Ba<sub>2</sub>Cu<sub>3</sub>AgO<sub>4</sub> [#12] was studied in DFT (r2SCAN), where its mean distance from Ag to its 2 nearest neighbours equals 2.091 Å and its mean distance from Cu to its 2 nearest neighbours equals 1.831 Å.

The (110) surface of PtAg<sub>5</sub> [#123] (t<sub>film</sub> = 4.0 Å) was studied in rev-vdW-DF2 (remark: doubtful: it includes the strain energy of another functional's geometry), where its surface energy equals 1.31 J/m2.